Calculations on orthorhombic Gd2TeSe2 in Immm, No. 71 with r²SCAN+rVV10 yield a nearest neighbours (Gd–Se) of 2.86 Å and a nearest neighbours (Gd–Te) of 3.08 Å.

Calculations on Fe2TeSe in P4mm with r²SCAN+rVV10 yield a nearest neighbours (Fe–Se) of 2.43 Å and a nearest neighbours (Fe–Te) of 2.65 Å.

With r2SCAN, we obtain for tetragonal GaRh5Hf2B2 in P4/mbm, No. 127 a nearest neighbours (Rh–B) of 2.22 Å, a nearest neighbours (Hf–B) of 2.59 Å and a nearest neighbours (Rh–Ga) of 2.62 Å.

With r2SCAN, we obtain for orthorhombic PtPdZr in Cmcm, No. 63 a nearest neighbours (Pd–Pd) of 2.72 Å and a nearest neighbours (Zr–Pt) of 2.72 Å.

With r2SCAN, we obtain for tetragonal ordered CuI0.5Cl0.5 in I-42d, No. 122 a nearest neighbours (Cu–Cl) of 2.35 Å and a nearest neighbours (Cu–I) of 2.59 Å.

Calculations on tetragonal AlTlLi2Te4 in I-4, No. 82 with r²SCAN+rVV10 yield a nearest neighbours (Al–Te) of 2.62 Å, a nearest neighbours (Li–Te) of 2.73 Å and a nearest neighbours (Tl–Te) of 2.87 Å.

Calculations on tetragonal Al4ZnTi5 in P4/mmm, No. 123 with r2SCAN yield a nearest neighbours (Ti–Zn) of 2.79 Å, a nearest neighbours (Al–Al) of 2.81 Å and a nearest neighbours (Ti–Ti) of 2.81 Å.

Calculations on Sr2AlVO5 in Ima2 with r²SCAN+U yield a nearest neighbours (Al–O) of 1.75 Å, a nearest neighbours (V–O) of 1.99 Å and a nearest neighbours (Sr–O) of 2.46 Å.